DFT results

TiSi in Pnma, Al_i diffusion, a > c > b / DFT (r2SCAN) / Al magnetic moment at the saddle point: 0 μ_B / relaxation volume ΔV_rel at the transition state: 25.8 Å^3 / d_min(Al-Si) at the TS: 2.40 Å / d_min(Al-Ti) at the TS: 2.58 Å